* a-InGaZnO4 cooled at a rate of 270 × 10¹² K/s, O atom (bonded to 1 In and 2 Ga; 2.64 Å from the defect) at an O vacancy (charge 0; the missing O was bonded to 2 In and 1 Ga; nearest metals Ga at 1.7 Å, In at 2.0 Å, In at 2.5 Å, Zn at 2.9 Å and In at 3.0 Å): HSE06 on r2SCAN geometries (remark: such values missed their lab check; a learned potential made the glass) quadrupole coupling C_Q of ¹⁷O 5.18 MHz